DFT results

| formula | system | theory | remark | harmonic wavenumber of the guest with the glass held still (highest mode) [cm-1] | harmonic wavenumber of the guest with the glass held still (2nd highest mode) [cm-1] | harmonic wavenumber of the guest with the glass held still (3rd highest mode) [cm-1] | harmonic wavenumber of the guest with the glass held still (4th highest mode) [cm-1] | harmonic wavenumber of the guest with the glass held still (5th highest mode) [cm-1] | harmonic wavenumber of the guest with the glass held still (6th highest mode) [cm-1] |
|---|---|---|---|---|---|---|---|---|---|
| SiO2 in non-crystalline form | one HCl molecule, static structure, most stable location in one simulation box, center-to-nearest-atom distance in undisturbed glass: 3.31 Å, shortest contact: H···O 2.06 Å | r2SCAN+rVV10 | a learned potential made the glass | 2780 | 420 | 280 | 70 | 40 | 40 |